Computed values

| Compound | Symmetry | Functional | Eg^dir − Eg (HSE06+SOC) [eV] |
|---|---|---|---|
| tetragonal GaRa3SbO7 | I4mm | HSE06 with spin-orbit coupling | 0.13 |